r2SCAN+rVV10 predicts that La₄SbSnTe₂ (#10) has a Te 5s orbital occupancy per atom of 1.6, a normalized first moment of the occupied Te 5s projected density of states about EF of -11.92 eV, a Te 5p orbital occupancy per atom of 4.5 and a normalized first moment of the occupied Te 5p projected density of states about EF of -3.68 eV. DFT (r2SCAN) gives BaLaBiCuO5 (P4mm) a cell volume per atom of 16 Å³ per atom.